Formula, Symmetry, Case, Theory, Remark, Result
monoclinic Au2Sb2Tl, "C2/m, no. 12", -, r2SCAN+rVV10, -, bulk elastic modulus 55 GPa
tetragonal P4SY5, "I4/m, no. 87", -, r2SCAN+rVV10, -, elongation of the Wulff shape 1; particle flatness (Wulff model) 1.005; Wulff-averaged surface energy 0.96 J m-2; E_form (5 nm NP) -1.833 eV/atom; Wadell sphericity of the Wulff polyhedron 0.81
triclinic FeLi7O24Ta8, "P1, no. 1", -, DFT (r2SCAN), -, ΔH_f -2.8 eV/atom
rhombohedral As4CdGa4S, "R3m, no. 160", -, optB86b-vdW, -, total magnetic moment per atom 0.0 μB per atom
tetragonal BeN2Sr2, "I4/mmm, no. 139", -, hybrid DFT (HSE06), -, calculated E_gap 1.8 eV
hexagonal GaN3Sr3, "P63/m, no. 176", -, hybrid DFT (HSE06), -, calculated E_gap 1.4 eV
monoclinic GeS6Si2, "C2/c, no. 15", -, r2SCAN+rVV10, -, density ρ 2.67 g/cm³; E_hull (compound itself excluded from the hull) 52 meV/atom; cohesive energy per atom 4.16 eV/atom
monoclinic ordered Ta0.5Nb0.5S2, "Pm, no. 6", (101) surface, r2SCAN+rVV10, may be polar, specific surface energy 0.8 J m-2
Hf5C4O, C2/m, (101) surface, DFT (r2SCAN), -, specific surface energy 1.8 J m-2
tetragonal BaO6Ta4, "P4/mmm, no. 123", "neutral O monovacancy (V_{O}), O-rich regime", DFT (r2SCAN), -, defect formation energy 5.9 eV
orthorhombic Ac2BiTe, "Pmmn, no. 59", -, DFT (r2SCAN), -, atomic volume 39 Å³/atom
monazite-type LaAsO4, P21/c, -, DFT (r2SCAN), -, calculated minimum vertical gap between the valence and conduction bands 5.26 eV